First-principles data

NaMgCl₃ (Pnma), temperature: 300 by Boltzmann equation in r2SCAN → κl,avg at T = 300 K (r²SCAN) 1.3 W/mK, lattice thermal conductivity along the least conductive direction at 300 K (BTE, r2SCAN) 1.21 W/mK, anisotropy factor κ_lat(max)/κ_lat(min) at T = 300 K from the BTE with the r2SCAN meta-GGA 1.13, mean relative phonon linewidth at 300 K (BTE, r2SCAN) 5.80 %, relative coherence contribution to the lattice thermal conductivity at 300 K (BTE, r2SCAN) 34.00 %
CaMg5Pd (Cmcm), spin-orbit: if heavy by phonons alone in r2SCAN, at 300 K → phonon-limited electrical resistivity at 300 K (r2SCAN, including any spin-orbit correction) 10.75 μΩ cm, r2SCAN electron mean free path at 300 K, including any spin-orbit correction 15.0 nm